Calculated properties

| Crystal | Space group | Case | Theory | Result |
|---|---|---|---|---|
| Nb4AuIn | Cmmm | 197Au Mössbauer spectrum | r²SCAN | Au quadrupole splitting 2.95 mm/s; V$_{zz}$ at the Au nucleus 25.1 ×10²¹ V/m²; (V$_{xx}$ − V$_{yy}$)/V$_{zz}$ at the Au site 0.82 |
| BaIrSb2 | Cmcm | 193Ir Mössbauer spectrum | r²SCAN+rVV10 | Ir quadrupole splitting -1.07 mm/s; V$_{zz}$ at the Ir nucleus -6.56 ×10²¹ V/m²; (V$_{xx}$ − V$_{yy}$)/V$_{zz}$ at the Ir site 0.59 |
| Au1 Ta2 | I4/mmm | Mössbauer signal from 197Au nuclei | r²SCAN | Au quadrupole splitting -2.98 mm/s; V$_{zz}$ at the Au nucleus -28.1 ×10²¹ V/m²; (V$_{xx}$ − V$_{yy}$)/V$_{zz}$ at the Au site 0.00 |
| Bi1 Ir1 Ni1 O6 | P4$_2$nm | Mössbauer signal from 193Ir nuclei | r²SCAN | Ir quadrupole splitting 2.88 mm/s; V$_{zz}$ at the Ir nucleus 18.3 ×10²¹ V/m²; (V$_{xx}$ − V$_{yy}$)/V$_{zz}$ at the Ir site 0.33 |
| In3 Ir2 | P$\bar{3}$m1 | Mössbauer signal from 193Ir nuclei | r²SCAN | Ir quadrupole splitting -0.45 mm/s; V$_{zz}$ at the Ir nucleus -2.90 ×10²¹ V/m²; (V$_{xx}$ − V$_{yy}$)/V$_{zz}$ at the Ir site 0.00 |
| Ir1 P4 Si4 | P1 | Mössbauer signal from 193Ir nuclei | r²SCAN | Ir quadrupole splitting -0.78 mm/s; V$_{zz}$ at the Ir nucleus -4.73 ×10²¹ V/m²; (V$_{xx}$ − V$_{yy}$)/V$_{zz}$ at the Ir site 0.66 |
| Al1 Au1 Cu1 Zr1 | P6$_3$mc | Mössbauer signal from 197Au nuclei | r²SCAN | Au quadrupole splitting -0.08 mm/s; V$_{zz}$ at the Au nucleus -0.72 ×10²¹ V/m²; (V$_{xx}$ − V$_{yy}$)/V$_{zz}$ at the Au site 0.00 |
| Ca1 Ga2 Ir2 | I4/mmm | Mössbauer signal from 193Ir nuclei | r²SCAN | Ir quadrupole splitting 3.70 mm/s; V$_{zz}$ at the Ir nucleus 24.0 ×10²¹ V/m²; (V$_{xx}$ − V$_{yy}$)/V$_{zz}$ at the Ir site 0.00 |
| Mg8Ir2Sn | Immm | 193Ir Mössbauer spectrum | r²SCAN | Ir quadrupole splitting -1.53 mm/s; V$_{zz}$ at the Ir nucleus -9.82 ×10²¹ V/m²; (V$_{xx}$ − V$_{yy}$)/V$_{zz}$ at the Ir site 0.26 |
| Gd2 Ir2 La1 Mg3 Pt1 | Amm2 | Mössbauer signal from 193Ir nuclei | r²SCAN | Ir quadrupole splitting 2.77 mm/s; V$_{zz}$ at the Ir nucleus 16.7 ×10²¹ V/m²; (V$_{xx}$ − V$_{yy}$)/V$_{zz}$ at the Ir site 0.68 |
| Ir1 Rh2 V3 | Cmmm | Mössbauer signal from 193Ir nuclei | r²SCAN | Ir quadrupole splitting 1.35 mm/s; V$_{zz}$ at the Ir nucleus 8.60 ×10²¹ V/m²; (V$_{xx}$ − V$_{yy}$)/V$_{zz}$ at the Ir site 0.31 |
| Ni3Rh2Ir2 | C2/m | 193Ir Mössbauer spectrum | r²SCAN | Ir quadrupole splitting -0.60 mm/s; V$_{zz}$ at the Ir nucleus -3.81 ×10²¹ V/m²; (V$_{xx}$ − V$_{yy}$)/V$_{zz}$ at the Ir site 0.33 |
| Au1 Cu6 | R$\bar{3}$m | Mössbauer signal from 197Au nuclei | r²SCAN | Au quadrupole splitting -0.37 mm/s; V$_{zz}$ at the Au nucleus -3.47 ×10²¹ V/m²; (V$_{xx}$ − V$_{yy}$)/V$_{zz}$ at the Au site 0.00 |
| Pd8AuAl2 | Immm | 197Au Mössbauer spectrum | r²SCAN | Au quadrupole splitting 0.35 mm/s; V$_{zz}$ at the Au nucleus 2.94 ×10²¹ V/m²; (V$_{xx}$ − V$_{yy}$)/V$_{zz}$ at the Au site 0.88 |
| Au1 Ni2 Zr1 | I$\bar{4}$m2 | Mössbauer signal from 197Au nuclei | r²SCAN | Au quadrupole splitting -0.05 mm/s; V$_{zz}$ at the Au nucleus -0.46 ×10²¹ V/m²; (V$_{xx}$ − V$_{yy}$)/V$_{zz}$ at the Au site 0.00 |
| Ag1 Cs2 H6 Ir1 | P$\bar{3}$m1 | Mössbauer signal from 193Ir nuclei | r²SCAN | Ir quadrupole splitting 1.36 mm/s; V$_{zz}$ at the Ir nucleus 8.79 ×10²¹ V/m²; (V$_{xx}$ − V$_{yy}$)/V$_{zz}$ at the Ir site 0.00 |
| RhIrGaAl | P4mm | 193Ir Mössbauer spectrum | r²SCAN | Ir quadrupole splitting -0.41 mm/s; V$_{zz}$ at the Ir nucleus -2.65 ×10²¹ V/m²; (V$_{xx}$ − V$_{yy}$)/V$_{zz}$ at the Ir site 0.00 |
| Ir2 Zn3 Zr3 | P$\bar{6}$2m | Mössbauer signal from 193Ir nuclei | r²SCAN | Ir quadrupole splitting 4.19 mm/s; V$_{zz}$ at the Ir nucleus 27.2 ×10²¹ V/m²; (V$_{xx}$ − V$_{yy}$)/V$_{zz}$ at the Ir site 0.00 |
| CrIr2Pd | R-3m | 193Ir Mössbauer spectrum | r²SCAN | Ir quadrupole splitting 0.75 mm/s; V$_{zz}$ at the Ir nucleus 4.62 ×10²¹ V/m²; (V$_{xx}$ − V$_{yy}$)/V$_{zz}$ at the Ir site 0.55 |
| Au1 Fe1 Y2 | P4/mmm | Mössbauer signal from 197Au nuclei | r²SCAN | Au quadrupole splitting -1.95 mm/s; V$_{zz}$ at the Au nucleus -18.4 ×10²¹ V/m²; (V$_{xx}$ − V$_{yy}$)/V$_{zz}$ at the Au site 0.00 |
| Au4 Cs6 H1 | P4/mnc | Mössbauer signal from 197Au nuclei | r²SCAN | Au quadrupole splitting -1.69 mm/s; V$_{zz}$ at the Au nucleus -15.3 ×10²¹ V/m²; (V$_{xx}$ − V$_{yy}$)/V$_{zz}$ at the Au site 0.49 |
| Ir1 Mn1 Pt14 | Amm2 | Mössbauer signal from 193Ir nuclei | r²SCAN | Ir quadrupole splitting 1.25 mm/s; V$_{zz}$ at the Ir nucleus 7.25 ×10²¹ V/m²; (V$_{xx}$ − V$_{yy}$)/V$_{zz}$ at the Ir site 0.86 |
| Au1 La1 Sn2 | Immm | Mössbauer signal from 197Au nuclei | r²SCAN | Au quadrupole splitting 0.59 mm/s; V$_{zz}$ at the Au nucleus 5.50 ×10²¹ V/m²; (V$_{xx}$ − V$_{yy}$)/V$_{zz}$ at the Au site 0.15 |
| Ir1 La2 | P$\bar{3}$m1 | Mössbauer signal from 193Ir nuclei | r²SCAN+rVV10 | Ir quadrupole splitting -0.33 mm/s; V$_{zz}$ at the Ir nucleus -2.16 ×10²¹ V/m²; (V$_{xx}$ − V$_{yy}$)/V$_{zz}$ at the Ir site 0.00 |
| CsAuH4 | C2/c | 197Au Mössbauer spectrum | r²SCAN | Au quadrupole splitting 10.39 mm/s; V$_{zz}$ at the Au nucleus 97.9 ×10²¹ V/m²; (V$_{xx}$ − V$_{yy}$)/V$_{zz}$ at the Au site 0.01 |
| Fe1 Ir4 Zn2 Zr1 | P4/mmm | Mössbauer signal from 193Ir nuclei | r²SCAN | Ir quadrupole splitting -0.65 mm/s; V$_{zz}$ at the Ir nucleus -3.97 ×10²¹ V/m²; (V$_{xx}$ − V$_{yy}$)/V$_{zz}$ at the Ir site 0.59 |
| Ca1 Ir4 Si4 Zr1 | P4/mmm | Mössbauer signal from 193Ir nuclei | r²SCAN | Ir quadrupole splitting 0.37 mm/s; V$_{zz}$ at the Ir nucleus 2.06 ×10²¹ V/m²; (V$_{xx}$ − V$_{yy}$)/V$_{zz}$ at the Ir site 1 |
| Al4 Ba1 Ir1 | Pmma | Mössbauer signal from 193Ir nuclei | r²SCAN | Ir quadrupole splitting 1.87 mm/s; V$_{zz}$ at the Ir nucleus 11.0 ×10²¹ V/m²; (V$_{xx}$ − V$_{yy}$)/V$_{zz}$ at the Ir site 0.79 |
| Hf2Co2Ir | P4/mbm | 193Ir Mössbauer spectrum | r²SCAN | Ir quadrupole splitting 3.24 mm/s; V$_{zz}$ at the Ir nucleus 21.0 ×10²¹ V/m²; (V$_{xx}$ − V$_{yy}$)/V$_{zz}$ at the Ir site 0.00 |
| Ag3 Al4 Au1 Ca2 | P$\bar{4}$m2 | Mössbauer signal from 197Au nuclei | r²SCAN | Au quadrupole splitting 0.24 mm/s; V$_{zz}$ at the Au nucleus 2.22 ×10²¹ V/m²; (V$_{xx}$ − V$_{yy}$)/V$_{zz}$ at the Au site 0.00 |
| CaAu2Ga5 | Immm | 197Au Mössbauer spectrum | r²SCAN | Au quadrupole splitting 1.14 mm/s; V$_{zz}$ at the Au nucleus 10.0 ×10²¹ V/m²; (V$_{xx}$ − V$_{yy}$)/V$_{zz}$ at the Au site 0.66 |
| Al1 Au1 Ca1 In1 | C2/m | Mössbauer signal from 197Au nuclei | r²SCAN | Au quadrupole splitting 0.87 mm/s; V$_{zz}$ at the Au nucleus 7.45 ×10²¹ V/m²; (V$_{xx}$ − V$_{yy}$)/V$_{zz}$ at the Au site 0.79 |